Simulation summary

| compound | space group | case | method | remark | result |
|---|---|---|---|---|---|
| CH2OH adsorbed on Ir(111) precovered with 3.9 F per nm² | - | 1.03 nm² cell | optB88-vdW//rev-vdW-DF2 | the same calculation in rev-vdW-DF2 missed its lab check on clean surfaces | E_form (ref. CH4(g), H2O(g), H2(g)) 0.07 eV; adsorption energy difference from the bare surface (positive if weaker) -0.67 eV |
| α-cristobalite SiO2(101) slab with single (Q3) silanols at a coverage of 4.9 nm⁻² | - | C atom (in C8H21HfO4; bonded to 2 H, O and C; C-O 1.45 Å, C-C 1.51 Å) of reacted Hf(OEt)4 (turned into C8H21HfO4 (with H from the slab, on O)), coverage 0.61 per nm² | HSE06 ΔSCF on r2SCAN+rVV10 geometries | its lab check passed, but had no case like this; other products may be lower | BE(C 1s) relative to E_vac of the surface prior to adsorption (single-line experimental calibration) 292.20 eV |
| δ-Ni2Si(100) (axes b < a < c), Ni-terminated: cyclo[C(CH2CH3)(SiI)CHCHCHCH]* → cyclo[C(CH2CH3)(Si)CHCHCHCH]* + I* | - | - | optB88-vdW//rev-vdW-DF2 | not checked against measurements | energy of reaction with all species adsorbed separately -1.00 eV |
| bilayer of α-In2Se3 (fourfold side up) on α-In2Se3 (fourfold side down) midway between AbBcA BaCcB and AbBcA CbAaC stacking | - | at -4% biaxial strain, sites lettered from the bottom, anions in capitals | DFT-LDA | not checked against measurements; a layer's own planes slip at some shifts, so it may keep its form only by symmetry | ΔE vs. AbBcA BaCcB stacking 18.63 meV per unit cell; vertical distance between the nearest atomic planes of adjacent layers 3.017 Å |
| reactant complex of the gas-phase oxidative addition CoCp(CO) + SiH2Cl2 → Co(SiH2Cl)CpCl(CO) | - | triplet | PW6B95-D3(BJ)//ωB97X-D3(BJ) (ωB97X-V for some structures) | not checked against measurements | 298 K enthalpy referenced to the isolated reactants -15.4 kJ mol⁻¹ |
| polar orthorhombic ZrO2 (space group 29) with cation-site Fe at 18.8% and compensating O vacancies on 4.69% of the O sublattice | - | stress-free, one quasi-random Zr26Fe6O61 cell, uniform polarization reversal with oxygen crossing the cation planes, through Pbcm | r2SCAN+rVV10 | - | mean anion displacement relative to the cations 0.787 Å; path-averaged effective charge of an anion -2.03 e |
| amorphous multicomponent oxide with In, Ga and Zn cations in a mole ratio of 10:1:1 | - | In atom (bonded to 4 O; 3.08 Å from the defect) at an O vacancy holding one H (charge +1; as H on metal; the missing O was bonded to 3 In; nearest metals In at 2.0 Å, In at 2.3 Å, In at 2.4 Å, In at 3.1 Å and In at 3.6 Å) | HSE06 on r2SCAN geometries | such values missed their lab check, which had only other elements; a learned potential made the glass | quadrupole coupling constant C_Q of ¹¹⁵In 175 MHz |
| SiMe3(NMe2) adsorbed on bare anatase TiO2(101) | - | coverage 0.86 per nm², intact | HSE06-D3//r2SCAN+rVV10 | not checked against measurements | binding energy to the surface (negative if bound) -1.37 eV |
| Si2N2O | Cmc21 | F on O's site next to a vacancy of N, charge -1, spin 1/2, about C1 symmetry | r2SCAN on HSE06 geometries | - | spin population summed over all F atoms 0.02 electrons; spin population summed over all N atoms 0.20 electrons; spin population summed over all O atoms 0.04 electrons; spin population summed over all Si atoms 0.74 electrons |
| O* + NH* → N* + OH* on Rh(111) | - | - | rev-vdW-DF2 | this method missed its lab check | activation energy relative to the separately adsorbed reactants 1.56 eV |
| wet-etch step in which aqueous H2PO4⁻ breaks the Si-O bond of the SiO2 cluster model SiF3-OSiH3 | - | 3 further explicit waters, etchant at 1 mol/L, an alternative to the lowest path found, associative path | PBE0-D3(BJ)/SMD//B3LYP-D4 | this method missed its lab check | Δ‡G at 25 °C (greatest increase from the reactants or any preceding local minimum) 37.9 kJ mol⁻¹ |
| gaseous NbOBr3 | - | name: tribromooxoniobium | ωB97M-V//ωB97X-D3(BJ) | not checked against measurements | vertical ionization energy 11.00 eV; ionization energy (adiabatic) 10.68 eV; EA_v 2.01 eV; adiabatic electron affinity (EA_a) 2.55 eV; anion vertical detachment energy 2.93 eV |
| amorphous In-Ga-Zn oxide (In:Ga:Zn = 1:1:2) | - | O atom (neighbours Ga at 1.84 Å (which has 4 O), Ga at 1.87 Å (5 O), Zn at 2.02 Å (4 O)), defect-free, quenched sample 4 | r²SCAN | not checked against measurements; a learned potential made the glass | ΔEB(O 1s, initial state) with respect to the pristine-film O average -0.07 eV |
| gas-phase DI process e⁻ + SnH2Br → SnH2⁺ (weakly associated fragments) + Br + 2e⁻ | - | - | B2GP-PLYP-D3(BJ)//ωB97X-D3(BJ) | not checked against measurements | 0 K thermochemical limit for the reaction 9.93 eV |
| polar orthorhombic HfO2 (space group 29) with cation-site Lu at 12.5% and compensating O vacancies on 3.12% of the O sublattice | - | stress-free, one quasi-random Hf28Lu4O62 cell, single domain, axis 1 the long one and 3 along the polarization as counted from fluorite | r²SCAN | not checked against measurements | elastic stiffness coefficient c44 (Voigt notation) 79 GPa; elastic stiffness coefficient c55 (Voigt notation) 63 GPa; elastic stiffness coefficient c66 (Voigt notation) 105 GPa |
| clean (110) facet of W | - | reaction MoOF4 → MoF4* + O* at a full inhibitor layer of (dimethylamino)trimethylsilane (bound by SiMe3(NMe2) → SiC5H14N* + ½ H2; 2.0 per nm²), less one molecule per cell,, 1.48 nm² cell | optB88-vdW//r2SCAN+rVV10 | not checked against measurements; from a constrained structure, not a true saddle; its electronic state is in doubt | transition-state energy relative to the separated reactants -4.28 eV; change in transition-state energy on inhibition, inhibited minus uninhibited, most favourable site on each surface -0.64 eV |
| surface-hydroxylated m-HfO2(-111) (2.3 OH_t and 2.3 OH_br per nm²) | - | C atom (in C5MoO5; bonded to O and Mo; C-O 1.15 Å, C-Mo 1.97 Å) of the adsorbed product of the step Mo(CO)6 → Mo(CO)5* + CO, coverage 0.76 per nm² | r2SCAN+rVV10 | the product may have lower forms | height above the topmost non-hydrogen atom of the adsorbate-free surface 3.3 Å |
| Si(110):H (one H per top Si atom) after 4.8 nm⁻² of the H is displaced by Br | - | reaction H(surface) + HBr(g) → Br(surface) + H2(g), 1.25 nm² cell | r2SCAN+rVV10 | this method missed its lab check on metals | mean ΔE_rxn from zero up to this coverage -0.84 eV; ΔEr averaged over the coverage interval starting at 2.4 nm⁻² and ending at this coverage -0.80 eV |
| oxygen vacancy with incorporated nitrogen near the interface between amorphous Al2O3 and the amorphous InGaZnO4 beneath it | - | 1.5 Å into the amorphous InGaZnO4 from interface 1 | HISS | one site in one model; a metastable level in HSE06; includes a wider rearrangement of the stack; the same calculation in HSE06 missed its lab check | 0/-1 CTL referenced to the VBM of amorphous InGaZnO4 2.32 eV |
| non-polar orthorhombic (Pbcn) HfO2 with Al on 12.5% of the cation sites and Ta on 12.5% of the cation sites | - | stress-free, one quasi-random Hf24Al4Ta4O64 cell | r2SCAN+rVV10 | not checked against measurements | smallest of the three pseudocubic lattice parameters 4.826 Å; intermediate-length cell edge in the pseudocubic setting 5.120 Å; longest pseudocubic lattice parameter 5.646 Å |
| the fourth transition state in the aqueous cleavage of the Si-N bond of Si(NH2)2F-NHSiH3 (a cluster model of silicon nitride) by H3PO4 | - | 2 further explicit waters, etchant at 1 mol/L, associative path; at this point: H transfer | B3LYP-D4/C-PCM | - | distance between the central Si and the leaving N 1.770 Å; magnitude of the imaginary vibrational frequency 774 cm-1 |
| COOH adsorbed on the Al/Rh termination of RhAl(110) | - | - | RPBE//rev-vdW-DF2 | the same calculation in rev-vdW-DF2 missed its lab check | E_form (ref. H2O(g), CH4(g), H2(g)) 1.86 eV |
| amorphous InGaZnO4 with 6.9 OH groups/nm² | - | C atom (in C2H6Si; bonded to 3 H and Si; C-Si 1.88 Å) of the adsorbed product of the step O-H* + O-SiMe2(NMe2)* → (O)2SiMe2* + HNMe2 (earlier: SiMe2(NMe2)2 binds at O-H and loses NMe2 as HNMe2), coverage 0.86 per nm² | r2SCAN ΔSCF on r2SCAN+rVV10 geometries | its lab check passed, but had no case like this; one small patch, and a learned potential made the glass; the surface is metastable, as it has a lower form; the product may have lower forms | BE(C 1s) relative to E_vac of the surface prior to adsorption (single-line experimental calibration) 288.76 eV |
| Ar–Cd pair (neutral atoms, isolated) | - | lowest electronic state found, relative to the separate atoms | scalar-relativistic MP2 | not checked against measurements | E_int at R = 1.4 Å 29.09 eV; E_int at R = 1.5 Å 20.25 eV; E_int at R = 1.6 Å 14.18 eV; E_int at R = 1.8 Å 7.132 eV; E_int at R = 2 Å 3.734 eV; E_int at R = 2.2 Å 2.019 eV |
| molybdenum monophosphide | P-6m2, No. 187 | free-standing 2.39 nm thick (0001) film, 15 atomic layers, both faces Mo-terminated, 300 K, current along [1-100] | RPBE on rescaled r2SCAN geometries | not checked against measurements | width-normalised ballistic conductance for a chemical potential shift of -0.2 eV 18.8 G₀/nm; width-normalised ballistic conductance for a chemical potential shift of -0.1 eV 19.2 G₀/nm; width-normalised ballistic conductance for a chemical potential shift of +0.1 eV 17.6 G₀/nm; width-normalised ballistic conductance for a chemical potential shift of +0.2 eV 16.8 G₀/nm |
| HI* dissociation to H* and I* on the Si-terminated (112) surface of tetragonal MoSi2 | - | - | RPBE//rev-vdW-DF2 | - | activation barrier relative to the adsorbed reactant 0.14 eV; transition-state energy referenced to the vapor-phase reactant 0.20 eV |
| alpha-aluminum(III) oxide | - | H_i-H_i complex, charge +2, C1 symmetry, atom: the other of the defect's two H, with 1 O as neighbours | r²SCAN | - | on-site IFC along the stiffest principal axis (rest of the lattice fixed) 37.0 eV/Å²; on-site force constant along the intermediate principal axis (all other atoms fixed) 5.52 eV/Å²; on-site force constant along the softest direction (all other atoms fixed) 3.62 eV/Å²; harmonic ZPE(H) − ZPE(D) 95 meV |
| β-Si3N4 | P63/m | Sn on Si's site, net spin 1 μB at charge -1 and 0 μB at charge -2 | r²SCAN | one charge is never the lowest (negative U); it has rearranged away from the named sites; such energies were too low in their lab check | vertical defect-to-conduction-band transition energy, initial charge -2 3.47 eV; vertical emission energy for radiative capture of a hole by the defect in charge state -2 1.52 eV |
| O-O dimer formed by self-trapped holes (peroxide, defect charge +2) in an amorphous oxide with cation ratio In:Ga:Zn = 2:3:1 | - | Fermi level at the conduction band minimum, against the perfect film | DD-PBE0 | a learned potential made the glass; not checked against measurements, and a related check on crystals missed | standard deviation over sites at the top of the valence band of the formation energy (charge +2) 0.42 eV |
| the first transition state in the aqueous cleavage of the Si-N bond of SiF-NH at a corner of the cage Si4(NH)6, whose other corners bear H (a cluster model of silicon nitride) by water (helped by H3PO4) | - | 3 further explicit waters, etchant at 1 mol/L, associative path; at this point: Si-O forms | ωB97M-V/SMD//B3LYP-D4 | - | Wiberg bond order between the central Si and the leaving N 0.76; charge of the central Si in Knizia's intrinsic atomic orbital scheme 1.84 e; leaving N atom charge (IAO) -1.17 e; Si-O Wiberg bond order (forming bond) 0.09 |
| the gas-phase dissociation BiOF → BiO + F | - | - | B2GP-PLYP-D3(BJ)//ωB97X-D3(BJ) | not checked against measurements | dissociation energy at 0 K 3.87 eV |
| gaseous tetrafluorooxotungsten (WOF4) | - | O atom (bonded to W), isolated molecule | PBEsol ΔSCF on r2SCAN+rVV10 geometries | its lab check passed, but lacked some of these elements | O 1s photoelectron peak position on a vacuum-referenced binding-energy scale calibrated with one experimental line 539.68 eV; ΔBE(O 1s) vs. gas-phase H2O (reference O bonded to 2 H) -0.22 eV |